DFT results

## aminated (001) surface of monoclinic HfO2 with 3.8 bridging NH2 and 3.8 bridging OH groups per nm², surface O atom (bonded to N and 2 Hf; accepting an H bond from O; 0.6 Å below the adsorbate-free surface's top heavy atom) beside reacted ClF3 (split into ClF (with no bond to the surface) and 2 × F (on Hf)), areal coverage of 0.95 per square nanometer
r²SCAN+rVV10 results
remark: the surface is metastable, as it has a lower form; other products may be lower
bond length O-N: 1.45 Å
shortest bond length O-Hf: 2.16 Å
longest bond length O-Hf: 2.33 Å
hydrogen-bond length from H to its acceptor (accepted from O): 1.78 Å